First-principles data

Within HISS, interstitial O near the interface of amorphous Al2O3 on amorphous InGaZnO4 (0.9 Å into the amorphous Al2O3 from interface 2, bonded to 2 O at charge +2, bonded to 3 Al at charge -2) (remark: one site in one model; not converged with the cell's size; its depth differs with its charge; the same calculation in HSE06 missed its lab check) is found to have an effective correlation energy U (charge +1) of 1.21 eV and an effective correlation energy U (charge 0) of 1.54 eV.
Within HSE06, substitutional tin (Sn_Zn) near the interface in an amorphous Al$_{2}$O$_{3}$-on-InGaZn$_{4}$O$_{7}$ stack, both layers amorphous (2.7 Å from interface 2 in a-InGaZn$_{4}$O$_{7}$, coordinated by 4 O) (remark: one site in one model; not converged with the cell's size; this method missed its lab check) is found to have an effective correlation energy U (charge +1) of -1.61 eV.